* gas-phase dissociative electron attachment e⁻ + AlH2(OtBu) → AlH(OtBu)⁻ + H: r²SCAN-D4//ωB97X-D3(BJ) (remark: not checked against measurements) thermochemical threshold at 0 K 2.41 eV
* appearance of F⁺ from gaseous MoF(NH2) under electron impact (co-products: Mo(NH2) + 2 e⁻): CCSD(T)//ωB97X-D3(BJ) (remark: not checked against measurements; a structure keeps a stray imaginary mode) thermochemical threshold at 0 K 22.95 eV
* gas-phase dissociative electron attachment e⁻ + AlH(NMe2) → AlH + NMe2⁻: B2GP-PLYP-D3(BJ)//ωB97X-D3(BJ) (remark: not checked against measurements) thermochemical threshold at 0 K 2.09 eV
* gas-phase DEA channel GeH3(NH2) + e⁻ → GeH3 + NH2⁻: ωB97M-V//ωB97X-D3(BJ) (remark: not checked against measurements) thermochemical threshold at 0 K 2.85 eV
* gas-phase dissociative electron attachment e⁻ + Al(vinyl)Cl → Al(vinyl) + Cl⁻: ωB97M-V//ωB97X-D3(BJ) (remark: not checked against measurements) thermochemical threshold at 0 K -0.13 eV
* gas-phase dissociative ionization e⁻ + BMe(NMe2) → B(NMe2)⁺ + CH3 + 2 e⁻: B2GP-PLYP-D3(BJ)//ωB97X-D3(BJ) (remark: not checked against measurements) thermochemical threshold at 0 K 11.12 eV
* electron-impact dissociative attachment of CrF3 gas forming CrF2 and F⁻: ωB97M-V//ωB97X-D3(BJ) (remark: not checked against measurements) thermochemical threshold at 0 K 1.24 eV
* electron-impact dissociative attachment of CrOCl2 gas forming CrOCl and Cl⁻: PBE0-D3(BJ)//ωB97X-D3(BJ) (remark: not checked against measurements) thermochemical threshold at 0 K 0.06 eV
* the gas-phase dissociative ionization e⁻ + BF(NH3) → BF⁺ + NH3 + 2 e⁻: CCSD(T)//ωB97X-D3(BJ) (remark: not checked against measurements) thermochemical threshold at 0 K 11.14 eV
* gas-phase dissociative electron attachment e⁻ + Hacnac → CH3NHC(CH3)CHCO + CH3⁻, parent molecule: 4-methylamino-3-penten-2-one: B2GP-PLYP-D3(BJ)//ωB97X-D3(BJ) (remark: not checked against measurements) thermochemical threshold at 0 K 3.62 eV
* gas-phase ion-pair formation e⁻ + Si(NMe2)(OMe) → Si(NMe2)⁺ + OCH3⁻ + e⁻: r²SCAN-D4//ωB97X-D3(BJ) (remark: not checked against measurements) thermochemical threshold at 0 K 9.49 eV
* polar dissociation of an isolated WHCl3 molecule to WHCl2⁺ and Cl⁻ by electron impact: CCSD(T)//ωB97X-D3(BJ) (remark: not checked against measurements) thermochemical threshold at 0 K 8.81 eV
* gas-phase dissociative ionization e⁻ + SnMe → Sn + CH3⁺ + 2 e⁻: PBE0-D3(BJ)//ωB97X-D3(BJ) (remark: not checked against measurements; an atom's spin-orbit lowering may be too small) thermochemical threshold at 0 K 12.22 eV
* gas-phase ion-pair formation e⁻ + HfH(NMe2)2 → HfH(NMe2)⁺ + NMe2⁻ + e⁻: PBE0-D3(BJ)//ωB97X-D3(BJ) (remark: not checked against measurements) thermochemical threshold at 0 K 9.78 eV
* gas-phase dissociative ionization e⁻ + TaCl3(NEtMe) → TaCl2(NEtMe)⁺ + Cl + 2 e⁻: ωB97M-V//ωB97X-D3(BJ) (remark: not checked against measurements) thermochemical threshold at 0 K 11.12 eV
* gas-phase dissociative electron attachment e⁻ + B(vinyl)3 → B(vinyl)2⁻ + C2H3: CCSD(T)//ωB97X-D3(BJ) (remark: not checked against measurements) thermochemical threshold at 0 K 4.20 eV
* polar dissociation of an isolated CH2CN molecule to CHCN⁺ and H⁻ by electron impact, parent molecule: cyanomethyl radical: ωB97M-V//ωB97X-D3(BJ) (remark: not checked against measurements) thermochemical threshold at 0 K 14.25 eV
* the gas-phase dissociative electron attachment e⁻ + Mo(NtBu)Br → Mo(NtBu) + Br⁻: ωB97M-V//ωB97X-D3(BJ) (remark: not checked against measurements; a ground state's spin is unsure) thermochemical threshold at 0 K 1.08 eV
* formation of the PH3⁺ fragment ion via e⁻ + Ga(PH3) → Ga + PH3⁺ + 2e⁻ in the gas phase: ωB97M-V//ωB97X-D3(BJ) (remark: not checked against measurements) thermochemical threshold at 0 K 9.98 eV
* gas-phase dissociative electron attachment e⁻ + TaF5(NCMe) → TaF4(NCMe) + F⁻, NCMe: acetonitrile: B2GP-PLYP-D3(BJ)//ωB97X-D3(BJ) (remark: not checked against measurements) thermochemical threshold at 0 K 2.92 eV
* electron-attachment-induced fragmentation of vapor-phase AlCl2Br into AlCl2⁻ and neutral Br: r²SCAN-D4//ωB97X-D3(BJ) (remark: not checked against measurements) thermochemical threshold at 0 K 2.10 eV
* gas-phase dissociative ionization e⁻ + MoO2Cl2(NMe3) → MoO2Cl2⁺ + NMe3 + 2 e⁻: PBE0-D3(BJ)//ωB97X-D3(BJ) (remark: not checked against measurements) thermochemical threshold at 0 K 12.33 eV
* gas-phase dissociative ionization e⁻ + SH(OEt) → S(OEt) + H⁺ + 2 e⁻: PBE0-D3(BJ)//ωB97X-D3(BJ) (remark: not checked against measurements) thermochemical threshold at 0 K 16.78 eV
* gas-phase dissociative ionization e⁻ + AlMe(AsH3) → Al(AsH3) + CH3⁺ + 2 e⁻: CCSD(T)//ωB97X-D3(BJ) (remark: not checked against measurements) thermochemical threshold at 0 K 12.72 eV